PBEsol predicts that MgCd₂ZnS₄ (magnesium cadmium zinc sulfide) in Pm has a K_0 of 63 GPa.

MACE-MPA-0 (machine-learned potential) predicts that brownmillerite Sr₂In₂O₅ (under biaxial strain of +2.4% in the (100) plane, other dimensions fixed) has an E(ε) − E(0) of 11.67 meV per atom and a ⟨σ_∥⟩ (tension positive) of 4.513 GPa.

PBEsol predicts that Ca₂SeH₂ in I4/mmm (remark: doubtful) has an average electron effective mass of 0.44 m_e.

PBEsol predicts that Zn₃SnSe₄ (zinc tin selenide) in I4̄2m has a calculated min. direct gap of 1.462 eV.

HSE06+D3 gives ordered In₀.₅Al₀.₅Cl₃ in C2 ((001) biaxial strain, ε = +0.5%) a largest Cl–ligand distance in the first coordination shell of 2.528 Å and an out-of-plane strain normal to (001) of -0.124 %.

optB86b-vdW gives Sr₂Ag₃ intermetallic in Immm (remark: doubtful: it includes the strain energy of another functional's geometry) an E_f of -0.28 eV/atom.

N12 gives RaIn₂H₆ (radium indium hydride) in R3m an average electron effective mass of 0.54 m_e.

r2SCAN predicts that Pd₇Cd intermetallic in Fm3̄m (under uniaxial strain of +2.4% in the [110] direction) has an atomic volume of 15.4 A^3/atom.

GFN1-xTB (tight binding) gives wurtzite BP in P6₃mc ((112̄0) biaxial strain, ε = +2.25%) a lowest q = 0 optical phonon frequency ν_opt (minus sign if imaginary) of 195.8 cm⁻¹.

HISS predicts that Cs₃F₂Br in P3̄m1 has a calculated bandgap energy of 5.95 eV.

r2SCAN gives Hg₆SeS₅ in P1 (remark: doubtful: it includes the strain energy of another functional's geometry) an E_f of -0.22 eV/atom.

SOGGA11 predicts that FeRu₂Co₃Ga₆ intermetallic in C2/m has an atomic volume of 13.1 A^3/atom.